Formula & Space group & System & Method & Remark & Result \\
\hline
TaGe & P2$_{1}$3, cubic & - & r²SCAN & - & lattice parameter a 5.111 Å; density 12.62 g/cm3; average nearest-neighbor distance 2.589 Å; smallest separation between any tantalum atom and another atom 2.589 Å \\
Ir$_{4}$NiCu & P3m1, trigonal & - & PET-OMat-S (machine-learned potential) & - & bulk elastic modulus 262 GPa \\
Mn3GaVSe8 & R3m & - & PET-OMat-S (machine-learned potential) & - & atomic volume 20.2 A^3/atom \\
Y$_{3}$AgPd$_{2}$Si$_{2}$Ge & Amm2, orthorhombic & +2% strain applied along the [100] axis & BLYP & - & near-Fermi-level density of states (DOS, window half-width ≈ 0.2 eV) 0.588 states/eV per atom \\
GeIrF$_{6}$ & R-3, rhombohedral & - & r²SCAN & - & near-Fermi-level density of states (DOS, window half-width ≈ 0.2 eV) 0.315 states/eV per atom \\
Cu$_{2}$NbVO$_{6}$ & R3, rhombohedral & uniaxial strain ∥ [0001]: -4.5%, transverse dimensions constant & EV93 & doubtful & direction-averaged hole mass m$_{h}$ (harmonic mean) 2.925 m₀ \\
Ca$_{2}$Ir$_{3}$As$_{4}$ & P4mm, tetragonal & at the lattice parameters of Ca$_{2}$Co$_{3}$As$_{4}$ & LAK & - & near-Fermi-level density of states (DOS, window half-width ≈ 0.2 eV) 0.338 states/eV per atom \\
CrAs$_{2}$ & C2/m, monoclinic & - & r²SCAN & - & near-Fermi-level density of states (DOS, window half-width ≈ 0.2 eV) 0.379 states/eV per atom \\